First-principles data

compound  symmetry  theory  result
Cu4TeS3  Pmn21  r2SCAN meta-GGA  ρ_calc 5.26 g/cm^3; formation energy ΔE_cp relative to the most competing phases 36 meV atom⁻¹; E_coh 3.54 eV atom⁻¹; density of states at the Fermi level 0.69 per eV per atom
Hf6Al2N  Fm-3m  r2SCAN meta-GGA  ρ_calc 11.33 g/cm^3; formation energy ΔE_cp relative to the most competing phases 108 meV atom⁻¹; E_coh 6.17 eV atom⁻¹; density of states at the Fermi level 0.90 per eV per atom
ZnSnSbP  I212121  r2SCAN+rVV10  ρ_calc 5.28 g/cm^3; formation energy ΔE_cp relative to the most competing phases 56 meV atom⁻¹; E_coh 2.99 eV atom⁻¹
Pb6SiO8  P63mc  r2SCAN meta-GGA  ρ_calc 7.73 g/cm^3; formation energy ΔE_cp relative to the most competing phases 15 meV atom⁻¹; E_coh 4.56 eV atom⁻¹
K2Te3  Cmc21  r2SCAN+rVV10  ρ_calc 4.14 g/cm^3; formation energy ΔE_cp relative to the most competing phases 9 meV atom⁻¹; E_coh 2.71 eV atom⁻¹
BaLaAlO4  P212121  r2SCAN meta-GGA  ρ_calc 5.83 g/cm^3; formation energy ΔE_cp relative to the most competing phases -12 meV atom⁻¹; E_coh 6.40 eV atom⁻¹
La6PtAg5  Cmmm  r2SCAN meta-GGA  ρ_calc 8.02 g/cm^3; formation energy ΔE_cp relative to the most competing phases 22 meV atom⁻¹; E_coh 4.05 eV atom⁻¹; density of states at the Fermi level 0.77 per eV per atom
CaAl2Se4  Cccm  r2SCAN+rVV10  ρ_calc 3.90 g/cm^3; formation energy ΔE_cp relative to the most competing phases 6 meV atom⁻¹; E_coh 4.32 eV atom⁻¹
ZnHfN2  P3m1  r2SCAN meta-GGA  ρ_calc 9.37 g/cm^3; formation energy ΔE_cp relative to the most competing phases -69 meV atom⁻¹; E_coh 5.53 eV atom⁻¹
In2BiTe  P-3m1  r2SCAN meta-GGA  ρ_calc 6.14 g/cm^3; formation energy ΔE_cp relative to the most competing phases 55 meV atom⁻¹; E_coh 2.57 eV atom⁻¹; density of states at the Fermi level 0.02 per eV per atom
Pt2Au3  R-3m  r2SCAN meta-GGA  ρ_calc 19.73 g/cm^3; formation energy ΔE_cp relative to the most competing phases 16 meV atom⁻¹; E_coh 4.31 eV atom⁻¹; density of states at the Fermi level 0.43 per eV per atom
UIr  Cmcm  r2SCAN meta-GGA  ρ_calc 16.85 g/cm^3; formation energy ΔE_cp relative to the most competing phases -98 meV atom⁻¹; E_coh 6.97 eV atom⁻¹; density of states at the Fermi level 1.46 per eV per atom